Computed values

| Compound | Space group | System | Method | Remark | Calculated energy band gap [eV] | lab value |
|---|---|---|---|---|---|---|
| HfCu2Al | P63/mmc | on the lattice of TiCu2Al | PBEsol | - | 0.00 | - |
| GaAlN2 | #31 | - | DD-PBE0 | - | 4.67 | - |
| YO2 | #12 | - | HSE06 | - | 5.76 | - |
| CaPbF4 | #123 | - | PBEsol0 | - | 6.40 | - |
| CdV2Te4 | #12 | on the lattice of MgV2Te4 | HSE06 | - | 0.00 | - |
| Cd3Zn2Se2Te3 | #44 | -1% biaxial strain in the (010) plane | HSE12+SOC | - | 1.51 | - |
| W2S | P4/nmm | - | rev-vdW-DF2 | - | 0.00 | - |
| SrCaZrPbO6 | #146 | - | GW (G₀W₀@PBEsol) | - | 3.68 | - |
| Rb3KPo2 | #115 | - | HSE06 | - | 2.14 | - |
| Ag3AsSe4 | #215 | - | MGGAC | - | 0.00 | - |
| CsRbK4Te2H2 | #139 | - | M08-SO | - | 4.73 | - |
| Zr3NbPd8 | C2/m | - | vdW-DF | - | 0.00 | - |
| SiC | #156 | +1.5% uniaxial strain along [11-20] | HSE06 | - | 2.48 | unstrained SiC (α, P63mc): band gap = 2.99 eV (300 K) |
| Rh2Ge | #189 | on the lattice of Pd2Ge | HSE06 | - | 0.00 | - |
| B7NAs6 | #119 | on the lattice of B7NP6 | mTASK | - | 0.35 | - |
| Sc2FeAuC | #123 | at 4 GPa | r2SCAN+rVV10 | - | 0.00 | - |
| RbCdAs | #129 | - | HSE06 | - | 0.80 | - |
| SrCaSn | #216 | - | HSE06 | - | 1.05 | - |
| Lu2Zr2Se7 | #227 | - | HSE06 | - | 0.78 | - |
| Rb2GeSeTe | #11 | - | HSE06 | - | 1.32 | - |
| AgAlSiSe4 | #82 | - | r2SCAN | - | 2.32 | - |
| cubic InP | #216 | +2.4% uniaxial strain along [110] | PBEsol | - | 0.44 | unstrained InP (F-43m): band gap = 1.34 eV (298 K) |
| HfZrTa2Ge2 | #107 | - | HSE12s | - | 0.00 | - |
| AgPtSb | #216 | - | r2SCAN | - | 0.00 | - |
| NaGaSe2O8 | #12 | - | LDA | - | 2.61 | - |
| ZrPdGe | P63mc | - | HSE06 | - | 0.00 | - |
| TaRu3Co2 | #187 | - | r2SCAN | - | 0.00 | - |
| Ga3Al2P2Sb3 | R3m | +1% biaxial strain in the (0001) plane | LDA | doubtful: the gap is so narrow that the bands may be crossed or inverted | 0.09 | - |
| SrNi2B2N | #139 | on the lattice of SrRh2B2N | TM | - | 0.00 | - |
| Pt5ZnSe | P4/mmm | - | r2SCAN | - | 0.00 | - |
| RbScO2 | #166 | - | LAK | - | 3.94 | - |
| elpasolite-type NaK2GaF6 | - | - | HSE06 | - | 8.71 | - |